Computed values

Within r²SCAN+rVV10, hexafluoroacetylacetone (enol) adsorbed on bare W(110) (0.88 intact molecules per nm²) is found to have a net Bader charge on the adsorbate of -1.67 e and a work function change on adsorption of -0.02 eV.
Within optB88-vdW//rev-vdW-DF2, the ring-opening step cyclo[CCCCHCHCH]* -> CCHCHCHCC* on the Ir(211) surface (remark: not checked against measurements) is found to have a reaction energy (each species adsorbed separately) of -0.08 eV.
Within HSE06, a tungsten-for-aluminum substitution (WAl) in alpha-Al2O3 (lowest-energy configuration for each charge state) (remark: the supercell may bias an open shell's anisotropy; not checked against measurements) is found to have a change in formation energy at a hydrostatic volume change of -1.5% (charge 0) of 237 meV, a change in formation energy at a hydrostatic volume change of +1.5% (charge 0) of -228 meV, a change in formation energy at -2% biaxial strain in the (001) plane (charge 0) of 519 meV, a change in formation energy at +2% biaxial strain in the (001) plane (charge 0) of -519 meV, a change in formation energy at -1% strain under uniaxial stress along [100] in the most favourable orientation (charge 0) of 91 meV and a change in formation energy at +1% strain under uniaxial stress along [100] in the most favourable orientation (charge 0) of -92 meV.
An O atom (bonded to 1 Ga and 2 Zn; 3.07 Å from the defect) at an O vacancy holding one H (charge +1; as H on metal; the missing O was bonded to 2 Ga and 1 Zn; nearest metals Ga at 1.8 Å, Zn at 2.0 Å, Ga at 2.5 Å, Zn at 3.1 Å and Ga at 3.3 Å) in amorphous GaZnO_x (Ga/Zn = 2/1) was studied in r2SCAN (remark: not checked against measurements; a learned potential made the glass; without the cell's charged background, about 0.2 eV higher per unit of positive charge; with the core hole its sign may differ), where its initial-state O 1s binding-energy shift (relative to its element's mean in the defect-free film) equals -0.46 eV and its initial-state O 1s binding-energy shift (relative to the same atom without the defect) equals 0.05 eV.
Nb5B6 (Cmmm) (r2SCAN-relaxed structure, a < c < b) was studied in r²SCAN with spin–orbit coupling, where its product ρλ of resistivity and mean free path (constant mean free path, along a) equals 11.7 ×10⁻¹⁶ Ω m², its product ρλ of resistivity and mean free path (constant mean free path, along b) equals 12.6 ×10⁻¹⁶ Ω m², its product ρλ of resistivity and mean free path (constant mean free path, along c) equals 14.0 ×10⁻¹⁶ Ω m² and its product ρλ of resistivity and mean free path (constant mean free path, from the conductivity's mean over directions) equals 12.7 ×10⁻¹⁶ Ω m².
ClF3/a-InGaZnO4 with 6.9 surface OH groups per nm² (0.86 intact molecules per nm²) was studied in r²SCAN+rVV10 (remark: one small patch, and a learned potential made the glass; the surface is metastable, as it has a lower form; at best metastable, as a reacted form is lower in r2SCAN+rVV10), where its net Bader charge on the adsorbate equals -0.27 e and its vacuum level shift on adsorption equals -0.14 eV.
The reaction N-H* + MoO2Cl2 → N-MoO2Cl* + HCl at a full inhibitor layer of trichloro(propyl)silane (bound by Si(nPr)Cl3 + H* → SiC3H7Cl2* + HCl; 2.6 per nm²) on amorphous Si3N4 film surface with NH2 and NH site densities of 4.3 and 4.3 nm⁻², respectively (1.16 nm² slab cell, gas phase at 10 Pa) was studied in transition-state theory on optB88-vdW//r²SCAN+rVV10 (remark: not checked against measurements; from a constrained structure, not a true saddle; its edge-sharing tetrahedra may be unusually reactive; one patch of a glass that a learned potential made; the products lie above the transition state; the slab has a lower form; with estimated vibrations), where its log10 of the net rate per site in s⁻¹, ignoring competing reactions (250 °C) equals -4.9, its log10 of the net rate per site in s⁻¹, ignoring competing reactions (400 °C) equals -3.9 and its log10 of the net rate per site in s⁻¹, ignoring competing reactions (550 °C) equals -3.2.
Within HSE06 ΔSCF on r²SCAN+rVV10 geometries, a surface O atom (bonded to H and Hf, and to Si of the adsorbate; donating an H bond to O; 0.4 Å above the adsorbate-free surface's top heavy atom) beside reacted SiMe3(OMe) (split into C3H9Si (on O) and CH3O (on Hf)) on monoclinic HfO2(-111) hydroxylated to 2.3 bridged and 2.3 terminal OH groups/nm² (adsorption density 0.76 nm⁻²) (remark: its lab check passed, but had no case like this; other products may be lower) is found to have a core-level O 1s binding energy (from the vacuum level of the adsorbate-free surface, calibrated to one measured line) of 537.45 eV and a core-level O 1s binding-energy shift (relative to the substrate's own line) of 2.26 eV.
Within r²SCAN-D4//ωB97X-D3(BJ), the gas-phase dissociation TeOF2 → TeF2 + O (remark: not checked against measurements) is found to have a bond dissociation energy at 0 K of 4.59 eV.
The reaction SiMe3(NMe2) → SiMe3* + NMe2* (opening one of the surface's Si-O bonds; SiMe3(NMe2) = (dimethylamino)trimethylsilane) on amorphous SiO2 with 4.1 F per nm² (1.45 nm² cell) was studied in r²SCAN+rVV10 (remark: this method missed its lab check on barriers; an unconfirmed saddle; one patch of a glass that a learned potential made; the slab has a lower form), where its activation barrier (from the adsorbed state) equals 1.01 eV and its transition-state energy (relative to the separated reactants) equals 0.35 eV.
Within rev-vdW-DF2//r²SCAN+rVV10, the etch step (*Ge)SiCl3 + Cl(g) → *Ge• + SiCl4(g) (Cl• breaking the last Si-Ge back bond, from the Si side; once the site has reacted with 2 Cl2; Ge in place of three of the site's Si neighbours) on mono-Cl-terminated Si(100)-(2×1) (one Cl bonded to each dimer atom) (periodic surface cell, 1.18 nm² in area) (remark: r2SCAN+rVV10 missed its lab check on barriers; a lower path may exist; includes the strain of a crowded layer; other bonds change too; semilocal DFT tends to lower or remove radicals' barriers) is found to have a reverse barrier (from the adsorbed products) of 4.38 eV.
The reaction Al-O + NH3 → Al-NH2 + H-O of one molecule with one Al-O bond in non-crystalline Zr2Al2O7 (at one 1.83 Å bond of the attacked AlO5 unit, selected for low transition-state energy, the leaving O bound to 2 Al and 1 Zr at 111° and 127° from the bond) was studied in r²SCAN+rVV10 (remark: this method missed its lab check on reaction energies; a learned potential made the glass; other bonds change too; the search is unsure in glasses with a metal; the attacked bond doesn't fully break), where its reaction energy (from the free gas and the empty glass, negative if favourable) equals 0.45 eV.
pseudomorphic Mo on bare θ-TaN(0001), ending in Ta (1 monolayer) was studied in r²SCAN+rVV10 (remark: the slab's magnetism may be an artefact), where its work function equals 4.53 eV, its shortest distance from the first layer to substrate Ta equals 2.60 Å, its Bader charge per atom of the first layer equals -0.26 e, its magnitude of the top layer's Hirshfeld spin moment per atom equals 0.00 μB and its top layer's d-band centre relative to the Fermi level equals 0.15 eV.
A gallium-for-hafnium substitution (GaHf) in ordered Hf0.5Zr0.5O2 (Pc) (total spin moment of 1 μB in the -2 charge state and 0 μB in the -3 charge state) was studied in HSE06 (remark: one charge is never the lowest (negative U); the same atoms are lower as another defect; such energies were too low in their lab check), where its vertical photoionization energy (electron release from charge -3) equals 1.84 eV.
the gas-phase dissociation AsCl2(OtBu) → AsCl2 + OtBu was studied in ωB97M-V//ωB97X-D3(BJ) (remark: not checked against measurements), where its bond dissociation energy at 0 K equals 3.11 eV.
Within r²SCAN-D4//ωB97X-D3(BJ), dissociative electron attachment to gas-phase Ni(OH)2 forming OH⁻ and Ni(OH) (remark: not checked against measurements) is found to have a thermochemical threshold energy at 0 K of 2.61 eV.